Computed values

Calculations on the (001) surface of IrRh2 in I41/amd (17.1 Å film) with r2SCAN+SOC yield a work function of 5.37 eV.
With r²SCAN, we obtain for the (100) surface plane of Na2CdSiSe4 in I-4 (16.7 Å thick) a theoretical smallest direct gap of 2.459 eV.
Calculations on the (100) surface plane of Ir3Pt in I4/mmm (7.7 Å thick) with GGA-PBEsol yield a density of states within about 0.2 eV of the Fermi level of 1.385 states/eV per atom.
With HSE, we obtain for La2Lu2Te2SeS in P2/m a volume of 27.3 Å³ per atom.
Calculations on Pb substituting for In (site 3 of 5) in In5Ga2P7 in P1 (1 in 10) with PET-MAD-S 1.6 (machine-learned potential) yield a substitution energy of 1.44 eV.
Calculations on Se_As (site 1 of 2) in Y4As3Sb in Cmmm (substituted fraction x = 1/12) with r2SCAN+SOC yield a density of states within about 0.4 eV of the Fermi level of 0.122 states/eV per atom.
Calculations on NiCo3Al2 in P4/mmm with GGA-PBEsol yield a volume of 11.0 Å³ per atom.
Calculations on Cd_Ta (3-fold site) in Ta3AlC2 MAX phase (substituted fraction x = 1/24) with r²SCAN yield a density of states within about 0.4 eV of the Fermi level of 0.223 states/eV per atom.
Calculations on Hf6PtSe2 in P-62m with GGA-PBEsol yield a lowest optical phonon at the zone centre (negative if imaginary) of 62.97 cm⁻¹.
With rev-vdW-DF2, we obtain for the (10-10) surface plane of Ca2Pd6As3 in P-62m (12.6 Å thick) a work function of 3.82 eV.
With MACE-MPA-0 (machine-learned potential), we obtain for Cs2Bi2O5 in P1 a bulk modulus of 18 GPa.
With r²SCAN, we obtain for CrNbCN in R3m an elastic constant C12 of 153.1 GPa, an elastic constant C13 of 159.0 GPa, an elastic constant C33 of 417.6 GPa, an elastic constant C44 of 156.3 GPa, a largest spin moment on one atom of 2.251 μB and a Poisson's ratio (Hill average) of 0.242.